Simulation summary

polar orthorhombic (Pca21) HfO2 with Sc on 9.38% of the cation sites and V on 9.38% of the cation sites (stress-free, one quasi-random Hf26Sc3V3O64 cell, uniform polarization reversal through the tetragonal structure) was studied in r2SCAN+rVV10 (remark: the tetragonal structure is distorted), where its transition-state cell volume normalised by the number of cation sites equals 32.87 Å3 and its calculated E_g (at the transition state) equals 2.31 eV. Within PBE0-D3(BJ)//ωB97X-D3(BJ), the reactant complex of the gas-phase oxidative addition Cu(acac) + H2O → CuH(acac)(OH) (singlet; acac: acetylacetonate) (remark: not checked against measurements) is found to have an enthalpy at 298 K with respect to the infinitely separated reactants of -64.6 kJ/mol.